Computed values

short-circuited capacitor of monoclinic P21/c Hf0.5Zr0.5O2 (001) between O-terminated IrO2(100) electrodes, 8 cation planes thick, ordered alloy, clamped to the polar phase's lattice, twofold axis a along the polar phase's long axis, rutile IrO2 strained to fit the film, abrupt single-domain model, at the narrower of its two interfaces / r2SCAN+rVV10 (remark: not checked against measurements; the film reconstructed here) / Zr(film)–Ir(electrode) contacts per unit interface area: 6.3 per nm² / closest Zr(film)···Ir(electrode) contact: 2.93 Å / mean interfacial bond length between film Zr and electrode Ir: 3.28 Å
a shorted capacitor of polar (Pca21) Hf0.5Zr0.5O2 (111) between Ir(111) electrodes, 6 cation planes thick, ordered alloy, fcc Ir strained to fit the film, abrupt single-domain model, polarization counted from cubic fluorite, with 1/2 H added for each outermost cation at its top interface, polarized toward the top interface, at the interface that the polarization points toward / r2SCAN+rVV10 (remark: not checked against measurements) / Zr(film)–Ir(electrode) contacts per unit interface area: 15.5 per nm² / closest Zr(film)···Ir(electrode) contact: 2.92 Å / mean interfacial bond length between film Zr and electrode Ir: 3.39 Å / Hf(film)–Ir(electrode) contacts per unit interface area: 13.3 per nm² / closest Hf(film)···Ir(electrode) contact: 2.96 Å / mean interfacial bond length between film Hf and electrode Ir: 3.39 Å